- hydroxylated (-111) face of monoclinic-phase HfO2 bearing 2.3 terminal and 2.3 bridging OH groups per square nanometer, C atom (bonded to 3 H and C; one of 3 alike) of intact adsorbed dicobalt hexacarbonyl tert-butylacetylene, coverage 0.76 × 10¹⁴ cm⁻²: HSE06 ΔSCF on r2SCAN+rVV10 geometries (remark: not checked against measurements; less sure, as electrons probably drifted into a level that the hole pulls down) core-level C 1s binding-energy shift (relative to C bonded to 3 H and C in gaseous CCTBA) -0.03 eV
- amorphous 2:1:3 indium-gallium-zinc oxide, In atom (neighbours O at 2.10, 2.16, 2.16, 2.45 and 2.47 Å; H at 1.83 Å; nearest metal Zn at 3.03 Å; 1.83 Å from the defect) at an O vacancy holding two H (charge 0; as two H on metals; the missing O was bonded to 4 In; nearest metals In at 2.2 Å, In at 2.3 Å, In at 2.4 Å, In at 2.8 Å and Zn at 3.0 Å): LAK on r2SCAN geometries (remark: such values missed their lab check, which had only other elements; a learned potential made the glass) indium-115 quadrupolar coupling C_Q 217 MHz, quadrupole asymmetry parameter η 0.75
- the reaction Al(iPr-amd)I* → Al(iPr-amd)* + I* on Al/Cu-terminated θ-CuAl2(101), iPr-amd: N,N'-diisopropylacetamidinate: r2SCAN+rVV10//rev-vdW-DF2 (remark: the same calculation in rev-vdW-DF2 missed its lab check; the top lies below the separated reactants or products) E_a from the adsorbed reactant 0.05 eV
- NbSi2 (P6222), Ru migration by the vacancy mechanism, on Nb's site, paired with a vacancy of Nb: r²SCAN (remark: not checked against measurements; an upper bound; activation energies built on it missed their lab check) diffusion barrier along [001] 5.19 eV, E_m (3D), upper bound 5.56 eV, highest transition-state energy among the impurity hops, referenced to the ground-state impurity–vacancy complex 4.27 eV